gaseous InCl(OEt), name: chloro(ethoxo)indium | ωB97M-V//ωB97X-D3(BJ) | In 5s contribution to the orbital from which the electron is removed in vertical ionisation: 40 % | O 2p contribution to the orbital from which the electron is removed in vertical ionisation: 19 % | Cl 3p contribution to the orbital from which the electron is removed in vertical ionisation: 16 % | In 5p contribution to the orbital from which the electron is removed in vertical ionisation: 15 % | share of the vertical-ionization hole orbital not accounted for by the isolated atoms' occupied shells: 6 % | RMS radius of the vertically ionized orbital: 2.0 Å
gaseous In(NCO), name: (isocyanato)indium | ωB97M-V//ωB97X-D3(BJ) | In 5s contribution to the orbital from which the electron is removed in vertical ionisation: 34 % | N 2p contribution to the orbital from which the electron is removed in vertical ionisation: 34 % | O 2p contribution to the orbital from which the electron is removed in vertical ionisation: 18 % | In 5p contribution to the orbital from which the electron is removed in vertical ionisation: 8 % | RMS radius of the vertically ionized orbital: 2.2 Å